With HSE06-D3(BJ)//r2SCAN+rVV10 with a ωB97M-V cluster correction, we obtain for the etch step (*Ge)GeH2F + HCl(g) → *GeH + GeH2ClF(g) (HCl breaking the last Ge-Ge back bond) on H/Ge(111) at a coverage of one H on every top-layer Ge atom (simulation cell of 1.25 nm²) (remark: r2SCAN+rVV10 missed its lab check on barriers) an E(TS) − E(adsorbed reactants) of 1.68 eV, a TS energy relative to isolated reactants of 1.37 eV and a reverse barrier from the adsorbed products of 1.71 eV.

With HSE06-D3(BJ)//r2SCAN+rVV10, we obtain for the ligand transfer F* + BBr3 → Br* + BFBr2, which hands Br to a top Zr atom (originally bonded to 5 F and 3 O) on fluorinated (1̄11) surface of monoclinic ZrO₂ with 18.0 F atoms per nm² (surface area of 1.33 nm² per cell) (remark: r2SCAN+rVV10 missed its lab check on barriers; a higher saddle may lie on the way; the starting site has a lower form; the surface is metastable, as it has a lower form) a forward activation barrier starting from the adsorbed reactant of 0.48 eV, a transition state energy with respect to the separated reactants of -0.15 eV and a barrier for the reverse step, starting from an intermediate of 0.26 eV.

With RPBE//r2SCAN+rVV10, we obtain for the reaction SbH3(g) → SbH2* + H* (dissociative adsorption; SbH2 goes to the Ga atom and H to the Sb atom) at two bonded surface atoms (bare Ga and bare Sb) on bare GaSb(110) (A = 1.58 nm² per surface cell) (remark: r2SCAN+rVV10 missed its lab check on barriers) a surface reaction barrier from the adsorbed reactant, E_act of 0.76 eV, an ETS relative to separated reactants of 0.73 eV and an energy barrier of the reverse step of 0.53 eV.

Calculations on the reaction Ta-O-H* + GaMe3 → Ta-O-GaMe2* + CH4 (next cycle's ligand exchange; following O-H* + TaCl5 → O-TaCl4* + HCl and then O-TaCl4* + H2O → O-TaCl3(OH)* + HCl and then O-TaCl3(OH)* + H2O → O-TaCl2(OH)2* + HCl and then O-TaCl2(OH)2* + H2O → O-TaCl(OH)3* + HCl and then O-TaCl(OH)3* + H2O → O-Ta(OH)4* + HCl; the grafted Ta is bonded to one O and one OH of the surface) on α-cristobalite SiO₂(101) slab with 4.9 single Si–OH groups per square nanometer of surface (in-plane supercell area of 1.63 nm²) with HSE06-D3(BJ)//r2SCAN+rVV10 (remark: r2SCAN+rVV10 missed its lab check on barriers; other bonds change too) yield an E(TS) − E(adsorbed reactants) of 0.77 eV, a TS energy relative to isolated reactants of -0.21 eV and a reverse barrier from the adsorbed products of 1.68 eV.

With rev-vdW-DF2//r2SCAN+rVV10, we obtain for the etch step (*Si)2(*SiH)Si• + CF4(g) → (*Si)2(*SiH)SiF + CF3(g) (the dangling bond taking F from CF4) on Si(100)-(2×1), with one H on each dimer atom (1.18 nm² cell) (remark: r2SCAN+rVV10 missed its lab check on barriers; semilocal DFT tends to lower or remove radicals' barriers) an E(TS) − E(adsorbed reactants) of 1.07 eV, a TS energy relative to isolated reactants of 0.91 eV, a reverse barrier from the adsorbed products of 1.29 eV and an overall barrier height (greatest energy of any state above any preceding one, desorption steps included) of 1.07 eV.

With HSE06-D3(BJ)//r2SCAN+rVV10, we obtain for the etch step (*C)3CH + Cl(g) → (*C)3C• + HCl(g) (Cl• taking H) on diamond(111) fully terminated by H, one per top-layer C atom (surface area of 0.88 nm² per cell) (remark: this method missed its lab check on barriers; its electronic state is in doubt; no saddle was found; semilocal DFT tends to lower or remove radicals' barriers; the gas has taken charge in one state, which semilocal DFT tends to put too low) a forward activation barrier starting from the adsorbed reactant of 0.69 eV.

With HSE06-D3(BJ)//r2SCAN+rVV10, we obtain for the reaction OH* → O* + H* (decomposition of an adsorbed fragment; the group's H moves to a surface N atom that is three or more bonds from its site, and its O atom bonds to a surface In atom that is two bonds from its site) at two bonded surface atoms (In-OH and N-H) on otherwise adsorbate-free InN(112̄0) surface (A = 1.40 nm² per surface cell) (remark: r2SCAN+rVV10 missed its lab check on barriers; the reference surface relaxed to a lower form) an energy barrier of 0.89 eV and an energy barrier of the reverse step of 0.24 eV.

Calculations on the reaction La-O + H2S → La-SH + H-O of one molecule with one La-O bond in a-La₂Si₂O₇ (at one 2.41 Å bond chosen for a low-lying TS, where the attacked La has 7 O neighbors and the leaving O has 1 Si and 2 La, at 97° and 121° to the bond) with r2SCAN+rVV10 (remark: barely checked against measurements; a learned potential made the glass; other bonds change too; probably about 0.2 eV too low, to judge by coupled cluster on molecules; the search is unsure in glasses with a metal; includes the molecule's move from another atom, where it may react more easily; the attacked bond doesn't fully break) yield a reaction barrier measured from the molecule's most stable state beside the bond of 0.12 eV.

With r2SCAN+rVV10, we obtain for the reaction Si-Si + H2S → Si-SH + H-Si of one molecule with one Si-Si bond in hydrogenated amorphous silicon (a-Si:H) containing 10% hydrogen (H₁₂Si₁₀₈ supercell) (single bond picked as typical, 2.29 Å, attacked Si with 1 H and 3 Si, leaving Si with 4 Si, bond angles to it 103°, 113° and 123°) (remark: barely checked against measurements; a learned potential made the glass; probably about 0.2 eV too low, to judge by coupled cluster on molecules; the attacked bond doesn't fully break) a reaction barrier measured from the molecule's most stable state beside the bond of 1.44 eV.

With RPBE//r2SCAN+rVV10, we obtain for the ligand transfer F* + AlF(CH3)2 → CH3* + AlF2(CH3), which hands CH3 to a top Zn atom (originally bonded to 4 F and 1 O) on fluorinated wurtzite ZnO (101̄0) surface with an F coverage of 11.9 nm⁻² (surface area of 1.34 nm² per cell) (remark: r2SCAN+rVV10 missed its lab check on barriers; a higher saddle may lie on the way; the surface is metastable, as it has a lower form) a forward activation barrier starting from the adsorbed reactant of 0.87 eV, a transition state energy with respect to the separated reactants of 0.38 eV and a reverse barrier from the adsorbed products of 1.17 eV.

With r2SCAN+rVV10, we obtain for the reaction NH2N(CH3)2(g) → NH2* + N(CH3)2* (dissociative adsorption; NH2 goes to the Al rest atom and N(CH3)2 to the Al adatom) at an adatom and the nearest rest atom (bare Al and bare Al) on Al-adatom (2 × 2) structure of the clean AlN(0001) surface (in-plane supercell area of 1.00 nm²) (remark: this method missed its lab check on barriers) an E(TS) − E(adsorbed reactants) of 0.43 eV, a TS energy relative to isolated reactants of -1.39 eV and an Ea (reverse) of 3.30 eV.

With ωB97M-V//r2SCAN+rVV10, we obtain for the ligand transfer F* + Al(C2H5)3 → C2H5* + AlF(C2H5)2, which hands C2H5 to a top Hf atom (originally bonded to 6 F) on amorphous HfF4 (1.39 nm² cell) (remark: r2SCAN+rVV10 missed its lab check on barriers; a higher saddle may lie on the way; a lower path may exist; one site of one small amorphous model) a forward activation barrier starting from the adsorbed reactant of 0.33 eV, a transition state energy with respect to the separated reactants of -1.12 eV and a reverse barrier from the adsorbed products of 0.73 eV.

With r2SCAN+rVV10, we obtain for the reaction N2H4(g) + C2H5* → N2H3* + C2H6(g) (exchange with a surface group; the molecule's H atom bonds to the surface group's C atom, and the rest of the molecule stays on the surface) at a surface Ga atom on otherwise adsorbate-free GaN(101̄0) surface (next to an H-covered N atom, in-plane cell area 1.32 nm²) (remark: not checked against measurements) a surface reaction barrier from the adsorbed reactant, E_act of 2.04 eV, an ETS relative to separated reactants of -0.13 eV and a reverse barrier from the adsorbed products of 0.82 eV.

With RPBE//r2SCAN+rVV10, we obtain for the ligand transfer F* + Sn(acac)2 → acac* + SnF(acac), which hands acac to a top Sn atom (originally bonded to 6 F) on (001) surface of SnF₄ (surface area of 1.65 nm² per cell) (remark: r2SCAN+rVV10 missed its lab check on barriers; a higher saddle may lie on the way; the saddle covers only a later part of the step) an activation energy referenced to the starting configuration of the path of -0.01 eV, a transition state energy with respect to the separated reactants of 0.24 eV and an overall barrier height with desorption, max(Ej − Ei) for state j after state i of 0.25 eV.

Calculations on the reaction O-H* + O-InCl2* → (O)2InCl* + HCl (later ligand exchange; following O-H* + InCl3 → O-InCl2* + HCl; the grafted In is bonded to one O and one OH of the surface) on hydroxylated bixbyite In₂O₃(111) with 3.4×10¹⁴ cm⁻² bridging OH groups (A = 1.78 nm² per surface cell) with RPBE//r2SCAN+rVV10 (remark: r2SCAN+rVV10 missed its lab check on barriers) yield an energy barrier of 2.32 eV, a reverse activation barrier, largest minimum-to-saddle rise of 0.16 eV and an overall kinetic barrier for reaction and desorption (largest cumulative climb between any state and a later one) of 2.32 eV.

Calculations on the etch step (*N)2(*NH)SiH + HF(g) + H2O(g) → (*N)(*NH)SiHF + *NH + H2O(g) (HF breaking the Si-N back bond (to *N), with H2O as the proton's relay) on Si-H/NH-terminated β-Si₃N₄(0001) at 6.0 and 6.0 nm⁻² respectively (simulation cell of 1.50 nm²) with HSE06-D3(BJ)//r2SCAN+rVV10 (remark: r2SCAN+rVV10 missed its lab check on barriers) yield an E(TS) − E(adsorbed reactants) of 1.03 eV, a TS energy relative to isolated reactants of 0.08 eV and a reverse barrier from the adsorbed products of 0.29 eV.

Calculations on the etch step F2(g) → F (on a further Ge and a further Ge) + F (on the site's neighbour Ge), with the surface's Ge-Ge parted (the first reaction of F2 near the Si-Ge back bond of (*Ge)(*GeF)(*Si)SiF) on (2×1)-reconstructed Si₀.₅Ge₀.₅(100) surface with each dimer atom terminated by one fluorine atom (near the site: one Ge that starts bonded to Si at 2.39, Ge at 2.44, Ge at 2.44 and Ge at 2.45 Å, 1.22 nm² cell) with HSE06-D3(BJ)//r2SCAN+rVV10 (remark: r2SCAN+rVV10 missed its lab check on barriers; another bond may react more easily; one random arrangement of the alloy) yield an E(TS) − E(adsorbed reactants) of 0.12 eV, a TS energy relative to isolated reactants of 0.06 eV, an Ea (reverse) of 4.43 eV and a ΔE‡_overall (maximum of Ej − Ei with state j after state i) of 0.12 eV.

Calculations on the etch step CF4(g) → CF3 (on 1 O) + F (on 1 W) (CF4 breaking its C-F bond) on clean (001) facet of m-WO₃ (surface area of 1.08 nm² per cell) with rev-vdW-DF2//r2SCAN+rVV10 (remark: not checked against measurements; a lower path may exist) yield a forward activation barrier starting from the adsorbed reactant of 2.49 eV, a transition state energy with respect to the separated reactants of 2.24 eV, a barrier for the reverse step, starting from an intermediate of 2.59 eV and a maximum energy climb along the reaction path, from any state to a later one of 2.49 eV.

Calculations on the reaction Me* + H* → CH4 (ligand's removal by adsorbed hydrogen; following CH4 → Me* + H*) on unpassivated Pt(111) surface (A = 1.07 nm² per surface cell) with rev-vdW-DF2//r2SCAN+rVV10 (remark: not checked against measurements; its electronic state is in doubt) yield an energy barrier of 0.78 eV and a reverse barrier from the adsorbed products of 0.70 eV.

With HSE06-D3(BJ)//r2SCAN+rVV10, we obtain for the reaction O-H* + Mn(iPr-amd)2 → O-Mn(iPr-amd)* + HiPr-amd (first ligand exchange; iPr-amd = N,N'-diisopropylacetamidinato) on hydroxylated α-Al2O3(0001), with 15.3 bridging OH per nm² (1.37 nm² cell) (remark: r2SCAN+rVV10 missed its lab check on barriers; crowded by its periodic images) a surface reaction barrier from the adsorbed reactant, E_act of 0.33 eV, an ETS relative to separated reactants of -1.30 eV and a reverse barrier from the adsorbed products of 0.07 eV.

Calculations on the reaction SiH4(g) + Cl* → SiH3* + HCl(g) (exchange with a surface group; the two bonds swap partners) at a surface Sn atom next to Ge on Cl-covered Ge(001)-2×1 (2.56 nm² cell) with ωB97M-V//r2SCAN+rVV10 (remark: not checked against measurements) yield a surface reaction barrier from the adsorbed reactant, E_act of 1.84 eV, an ETS relative to separated reactants of 1.60 eV, a reverse barrier from the adsorbed products of 1.59 eV and an overall kinetic barrier for reaction and desorption (largest cumulative climb between any state and a later one) of 1.84 eV.

With ωB97M-V//r2SCAN+rVV10, we obtain for the ligand transfer F* + PCl3 → Cl* + PFCl2, which hands Cl to a top Li atom (originally bonded to 5 F) on (100) surface of LiF (surface area of 1.18 nm² per cell) (remark: r2SCAN+rVV10 missed its lab check on barriers; the products lie above the transition state; the saddle covers only part of the step) a forward activation barrier starting from the adsorbed reactant of 1.55 eV and a transition state energy with respect to the separated reactants of 1.13 eV.

Calculations on the reaction Al-O + H2O → Al-OH + H-O of one molecule with one Al-O bond in a-LaAlO₃ (for cleavage of one typical Al–O bond of length 1.78 Å, Al center bound to 4 O, departing O bound to 2 Al and 1 La, angles at O of 114° and 122° to the bond) with PBE0-D3(BJ) on r2SCAN+rVV10 geometries (remark: barely checked against measurements; a learned potential made the glass; other bonds change too; probably about 0.2 eV too low, to judge by coupled cluster on molecules; the search is unsure in glasses with a metal; includes the molecule's move from another atom, where it may react more easily) yield a reaction barrier measured from the molecule's most stable state beside the bond of 1.58 eV.

With RPBE//r2SCAN+rVV10, we obtain for the reaction NH3 → NH2* + H* (dissociative adsorption) on unpassivated Nb(110) surface (A = 1.23 nm² per surface cell) (remark: r2SCAN+rVV10 missed its lab check on barriers) a surface reaction barrier from the adsorbed reactant, E_act of 0.85 eV, an ETS relative to separated reactants of 0.25 eV and an energy barrier of the reverse step of 1.82 eV.

Calculations on the reaction WF6 → WF5* + F* (dissociative adsorption) on unpassivated Al(111) surface (A = 1.10 nm² per surface cell) with rev-vdW-DF2//r2SCAN+rVV10 (remark: r2SCAN+rVV10 missed its lab check on barriers; a higher saddle may lie on the way; the saddle covers only a later part of the step) yield a surface reaction barrier from the adsorbed reactant, E_act of -0.05 eV, an ETS relative to separated reactants of -1.29 eV and an overall barrier height, largest energy difference between any state and a later, higher one of 0.00 eV.

With HSE06-D3(BJ)//r2SCAN+rVV10 with a ωB97M-V cluster correction, we obtain for the etch step (*C)3Si• + CH3Cl(g) → (*C)3SiCl + CH3(g) (the dangling bond taking Cl from CH3Cl) on H/4H-SiC(0001) at a coverage of one H on every surface Si site (simulation cell of 0.98 nm²) (remark: r2SCAN+rVV10 missed its lab check on barriers; on the hexagonally stacked one of this polytype's two terraces; semilocal DFT tends to lower or remove radicals' barriers) an E(TS) − E(adsorbed reactants) of 0.23 eV, a TS energy relative to isolated reactants of 0.02 eV, a reverse barrier from the adsorbed products of 1.45 eV and an overall barrier height (greatest energy of any state above any preceding one, desorption steps included) of 0.23 eV.

With PBE0-D3(BJ) on r2SCAN+rVV10 geometries, we obtain for the reaction Si-C + CH3OH → Si-OCH3 + H-C of one molecule with one Si-C bond in amorphous SiBCN containing 8 atomic percent hydrogen (modeled as Si₂₈B₂₄N₅₄C₈H₁₀) (on average for 3 bonds taken as representative) (remark: barely checked against measurements; the glass is a bond-switching model; this glass's gap and easiest reactions may be those of defects; probably about 0.2 eV too low, to judge by coupled cluster on molecules; many such bonds gave no path; at some sites the attacked bond doesn't fully break; at some sites it includes the molecule's move from another atom, where it may react more easily) a reaction barrier measured from the molecule's most stable state beside the bond of 4.09 eV.

With RPBE//r2SCAN+rVV10, we obtain for the ligand transfer F* + HCOOH → HCOO* + HF, which hands HCOO to a top Zr atom (originally bonded to 6 F) on β-ZrF₄(100) surface (surface area of 1.54 nm² per cell) (remark: r2SCAN+rVV10 missed its lab check on barriers; the saddle may be that of another motion) a forward activation barrier starting from the adsorbed reactant of 1.22 eV, a transition state energy with respect to the separated reactants of 0.69 eV and a reverse barrier from the adsorbed products of 0.07 eV.

With rev-vdW-DF2//r2SCAN+rVV10, we obtain for the reaction SiH3* → SiH2* + H* (further dissociation; following SiH3(NiPr2) → SiH3* + NiPr2*; the grafted Si is bonded to one O of the surface) on bare TiO₂(101) (anatase) (A = 1.16 nm² per surface cell) (remark: not checked against measurements) an energy barrier of 0.94 eV and an energy barrier of the reverse step of 0.01 eV.

With HSE06-D3(BJ)//r2SCAN+rVV10, we obtain for the reaction O-InMe(dmp)* + H2O → O-In(OH)(dmp)* + CH4 (co-reactant's ligand exchange; following O-H* + InMe2(dmp) → O-InMe(dmp)* + CH4; the grafted In is bonded to two OH of the surface; dmp = 3-dimethylaminopropyl) on hydroxylated β-Ga₂O₃(010) with a terminal-OH coverage of 5.8 per nm² and a bridging-OH coverage of 5.8 per nm² (A = 1.37 nm² per surface cell) (remark: r2SCAN+rVV10 missed its lab check on barriers; a higher saddle may lie on the way; the barrier may be largely the molecule's release from another site) a surface reaction barrier from the adsorbed reactant, E_act of 1.49 eV, an ETS relative to separated reactants of 0.74 eV and a reverse barrier from the adsorbed products of 1.61 eV.

With r2SCAN+rVV10, we obtain for the reaction Si2H6(g) → SiH3* + SiH3* (dissociative adsorption) at two atoms of one trimer (bare As and bare As) on clean GaAs(111)B-(2×2) surface (A = 1.66 nm² per surface cell) (remark: this method missed its lab check on barriers) a surface reaction barrier from the adsorbed reactant, E_act of 1.93 eV, an ETS relative to separated reactants of 1.54 eV, an energy barrier of the reverse step of 1.93 eV and an overall barrier height, largest energy difference between any state and a later, higher one of 1.93 eV.

With rev-vdW-DF2 on r2SCAN+rVV10 geometries, we obtain for the reaction Ga-O + NH3 → Ga-NH2 + H-O of one molecule with one Ga-O bond in a-InGaZnO₄ (for cleavage of one typical Ga–O bond of length 1.84 Å, Ga center bound to 4 O, departing O bound to 2 Ga and 1 Zn, angles at O of 115° and 122° to the bond) (remark: barely checked against measurements; a learned potential made the glass; other bonds change too; probably about 0.2 eV too low, to judge by coupled cluster on molecules; the search is unsure in glasses with a metal; includes the molecule's move from another atom, where it may react more easily; the attacked bond doesn't fully break) a reaction barrier measured from the molecule's most stable state beside the bond of 0.88 eV.